At the Boltzmann equation in r2SCAN+rVV10 level, Cs3AsTe3 [P21/c] shows a relative coherence contribution to the lattice thermal conductivity at 300 K (dispersion-corrected r2SCAN) of 48 %, a lattice thermal conductivity anisotropy ratio κ_max/κ_min at 300 K (BTE, r2SCAN) of 1.22, a worst-direction phonon thermal conductivity kph at 300 K (Boltzmann transport, r2SCAN) of 0.22 W m⁻¹ K⁻¹, an average frequency-normalised phonon broadening at 300 K from r2SCAN including dispersion interactions of 5.8 % and an isotropic average of the lattice thermal conductivity tensor at 300 K (Boltzmann transport, r2SCAN meta-GGA) of 0.24 W m⁻¹ K⁻¹.